Simulation summary

We ran DD-PBE0 on HSE06 geometries on the cadmium-iron pair (Cd_Ga–Fe_Ga) in hexagonal GaN (charge 0, spin 2, about C1 symmetry, nucleus: Ga with 4 N at 1.93 to 1.99 Å, 3.17 Å from the atom with the most spin) (remark: the isotropic part lacks core polarization) and found that its isotropic hyperfine parameter a(⁶⁹Ga) is 11.8 MHz and its axial hyperfine coupling constant b of ⁶⁹Ga (with A∥ = a + 2b) is 0.44 MHz.
We ran PBEsol on HSE06 geometries on strontium on the gallium site (Sr_Ga) in monoclinic Ga2O3 (charge +2, spin 3/2, on the Ga site with 6 O at a mean 2.00 Å, about Cs symmetry, nucleus: Ga with 4 O at 1.81 to 1.88 Å, 1.88 Å from the atom with the most spin, mean of 2 alike) (remark: a lower, rearranged state exists; a state with opposed spins is lower; the ground state is unsure; the isotropic part lacks core polarization) and found that its isotropic hyperfine parameter a(⁶⁹Ga) is -17.4 MHz and its axial hyperfine coupling constant b of ⁶⁹Ga (with A∥ = a + 2b) is 0.52 MHz.
We ran HSE06 on the boron-vacancy pair (B_Ga–V_Ga) in ZB GaAs (charge 0, spin 3/2, about Cs symmetry, nucleus: Ga with 4 As at 2.44 to 2.49 Å, 2.49 Å from the atom with the most spin, mean of 2 alike) (remark: the ground state is unsure; the isotropic part lacks core polarization) and found that its isotropic hyperfine parameter a(⁶⁹Ga) is -17.8 MHz and its axial hyperfine coupling constant b of ⁶⁹Ga (with A∥ = a + 2b) is 1.64 MHz.
When palladium on the gallium site (Pd_Ga) in zinc-blende GaP (No. 216) (charge 0, spin 3/2, about Td symmetry, nucleus: Ga with 4 P at 2.36 Å, 7.7 Å from the atom with the most spin, mean of 12 alike) is calculated with PBEsol on HSE06 geometries (remark: the ground state is unsure; the isotropic part lacks core polarization), the isotropic hyperfine parameter a(⁶⁹Ga) is 4.64 MHz and the axial hyperfine coupling constant b of ⁶⁹Ga (with A∥ = a + 2b) is 0.55 MHz.